A (11-20) slab of Ga3P2As (P3m1, trigonal) (t_film = 3.9 Å) was studied in HSE06@PBE, where its computed band gap equals 2.45 eV.
Within PBEsol, a (0001) slab of Pt2Ga3 (P-3m1, trigonal) (t_film = 5.3 Å) (remark: doubtful) is found to have a density of states within about 0.2 eV of the Fermi level of 0.293 states/eV per atom.
Within PBEsol, neutral antisite zirconium on the titanium sublattice (site 1 of 2) in ordered Hf0.25Zr0.25Ti0.5O2 (Pm, monoclinic) (24-atom supercell, referenced to the pure elements) is found to have a formation energy of -0.76 eV.
MgCd3O4 (Pm-3m) was studied in revTPSS, where its density of states within about 0.4 eV of the Fermi level equals 0.028 states/eV per atom.
Within PBE, a (10-10) slab of dhcp Co (t_film = 4.3 Å) is found to have a work function of 4.87 eV. When Co (hcp, P63/mmc) is measured, the work function is 5 eV.
Within HSE06, Nb substituting for Hf in Li2HfO3 (C2/m) (25% Nb) is found to have a computed widest gap near the Fermi level of 3.456 eV and a computed gap between filled and empty levels of 1.606 eV.
A sheet of Bi2SSeTe (R3m) (2 layers) was studied in HSE06@PBE, where its computed band gap equals 1.28 eV.
Within PBE, a (110) slab of CsCl-type ScAg (t_film = 12.0 Å) is found to have a density of states within about 0.2 eV of the Fermi level of 0.952 states/eV per atom.
A two-dimensional (2D) nanosheet of ordered Mo0.5W0.5Te2 (C2/m, monoclinic) (2L) was studied in rVV10, where its cleavage energy equals 0.47 J/m².
Within PBEsol, MoNi (P4/mmm) is found to have an elastic constant C13 of 215.9 GPa, an elastic constant C33 of 335.0 GPa, an elastic constant C44 of 157.3 GPa, a Poisson's ratio (Hill average) of 0.328, a longitudinal speed of sound in a polycrystal of 6.271 km/s and a transverse speed of sound in a polycrystal of 3.174 km/s.
BiSbS2I2 (Pmn2_1, orthorhombic) was studied in PBE+D3 (remark: doubtful), where its hole mass (harmonic mean over directions) equals 0.675 m_e.
A (100) slab of ordered SnS0.5Se0.5 (Pmn2_1, orthorhombic) (t_film = 8.2 Å) was studied in HSE06, where its ionization potential equals 5.46 eV.
Within PBE, the (100) surface of IrSbTe (Pca21) (16.0 Å film) is found to have an electron affinity of 4.54 eV.
Within PBE, a (010) slab of NbW3Ti2C6 (C2/m, monoclinic) (t_film = 4.6 Å) (remark: doubtful: it includes the strain energy of another functional's geometry) is found to have a surface energy of 3.00 J/m².
Within PBEsol, a neutral vacancy on the fluorine sublattice in NaAuF4 (I4/mcm, tetragonal) (24-atom supercell, referenced to the pure elements) is found to have a formation energy of 3.10 eV.
Within PBE, YTaO4 (I-4m2) (remark: doubtful) is found to have a mean electron effective mass of 0.50 electron masses.